Computed values

Task: estimate the PBE+U result for Fe₂Sr₃Ge₄O₁₄ (C2).
Answer: magnetic moment per atom 0.00 μ_B/atom

Task: estimate the AM05 result for HgFeCd₂Te₄ (Pmm2) (uniaxially strained by +2.25% along [010]).
Answer: magnetic moment per atom 0.00 μ_B/atom